| formula | space group | system | method | remark | ΔE_f [eV atom⁻¹] | measured |
|---|---|---|---|---|---|---|
| Mg3As2P4 | P-43m | - | PET-MAD-S 1.6 (machine-learned potential) | - | -0.15 | - |
| cubic BAs | F-43m | - | r²SCAN+D3(BJ) | doubtful: it includes the strain energy of another functional's geometry | -0.12 | - |
| Pd4GeSi3 | Pm | - | PET-MAD-S 1.6 (machine-learned potential) | - | -0.48 | - |
| CdZn5TeS2Se3 | Cm | - | PBE+D3 | doubtful: it includes the strain energy of another functional's geometry | -0.66 | - |
| pyrite-type OsSe2 | - | - | PET-OMat-S (machine-learned potential) | - | -0.17 | formation enthalpy = -120.1 kJ/mol (cubic, 298 K) |
| GaAlAsSb | R3m | - | DFT (LDA) | doubtful: it includes the strain energy of another functional's geometry | -0.24 | - |
| PdNiGeSi | P21 | - | PET-OMat-S (machine-learned potential) | - | -0.31 | - |
| ZnCu2O3 | Pmmn | - | MACE-MPA-0 (machine-learned potential) | - | -0.91 | - |
| SiGe5C2 | P-42m | - | DFT (PBEsol) | - | 0.51 | - |
| CdIn2Se4 | I-42m | - | PBE+D3 | doubtful: it includes the strain energy of another functional's geometry | -0.61 | - |
| rock salt CsCl | Fm-3m | - | vdW-DF-C09 | - | -2.40 | CsCl (Pm-3m): formation enthalpy = -447 kJ/mol (298 K) |
| Zn2Ge2As3P | C2 | - | DFT (r2SCAN) | - | -0.24 | - |
| CdZnS2 | P63mc | - | DFT (PBE) | - | -0.70 | - |
| Pb4SSe2Te | Cm | sheet, 1 layer | WC | doubtful: it includes the strain energy of another functional's geometry | -0.37 | - |
| SnGeSe2S2 | C2 | - | PBE+D3(BJ) | doubtful: it includes the strain energy of another functional's geometry | -0.33 | - |
| Ge4SSeTe2 | Cm | - | DFT (PBE) | doubtful: it includes the strain energy of another functional's geometry | -0.12 | - |